Simulation summary

According to r²SCAN+U, Sr₂CrRuO₆ (space group C2/m, monoclinic) has a hole mass (at 3° from c) of 2.6 m_e, a hole mass (along b) of 2.8 m_e and a hole mass (at 3° from the normal to the bc plane) of 3.9 m_e.

According to r²SCAN+rVV10, Pd(SO₄)₂·2H₂O (space group P2₁/c, monoclinic) has a hole mass (at 9° from a) of 14 m_e, a hole mass (along b) of 17 m_e and a hole mass (at 9° from the normal to the ab plane) of 26 m_e.

According to r²SCAN, vysotskite (PdS) (space group P42/m) has a hole mass (in the ab plane) of 1.9 m_e and a hole mass (along c) of 1.3 m_e.

At the r²SCAN level, Li₅NAt₂ (space group Immm, orthorhombic) shows a hole mass (along c) of 2.8 m_e, a hole mass (along a) of 3.5 m_e and a hole mass (along b) of 29 m_e.